Calculated properties

Ru5AuAl6 intermetallic (#71) by r²SCAN -> mean Bader basin volume (Ru) 22.0 Å³, mean Bader basin volume (Au) 22.0 Å³, mean Bader basin volume (Al) 5.1 Å³